DFT results

[MACE-MPA-0 (machine-learned potential)] MnCu₄ZnGaSn (space group P4/mmm): frequency of the lowest Γ-point optical mode (negative values denote imaginary frequencies) = -62.73 1/cm
[PBEsol] yttrium tantalate (space group P4̄m2), at 2.5 GPa: frequency of the lowest Γ-point optical mode (negative values denote imaginary frequencies) = -155.7 1/cm
[MACE-MPA-0+D3(BJ) (machine-learned potential)] SnGeSSe₃ (space group P2₁/m): frequency of the lowest Γ-point optical mode (negative values denote imaginary frequencies) = 40.47 1/cm
[PBEsol] TaCrAl₆ (space group P4/mmm): frequency of the lowest Γ-point optical mode (negative values denote imaginary frequencies) = 135.5 1/cm
[PET-MAD-S 1.6 (machine-learned potential)] Al7GaP2As6 (space group Pmm2): frequency of the lowest Γ-point optical mode (negative values denote imaginary frequencies) = 70.11 1/cm
[PBEsol] TiCo6Pt5 (space group Cmmm): frequency of the lowest Γ-point optical mode (negative values denote imaginary frequencies) = 88.79 1/cm
[PET-OMat-S (machine-learned potential)] TiTaIrRu₅ (space group Pmm2): frequency of the lowest Γ-point optical mode (negative values denote imaginary frequencies) = 98.72 1/cm
[MEAM (force field)] MnFe₂ (space group Fmmm): frequency of the lowest Γ-point optical mode (negative values denote imaginary frequencies) = 102.2 1/cm